First-principles data

a single Si adatom on Ru(0001), with a full layer of H in fcc hollows by rev-vdW-DF2 (remark: not checked against measurements) -> adsorption energy from the free atom (negative if bound) -4.664 eV
S adatom on single-layer 1T-SnS₂ by DFT-PBEsol (remark: not checked against measurements) -> adsorption energy from the free atom (negative if bound) -2.506 eV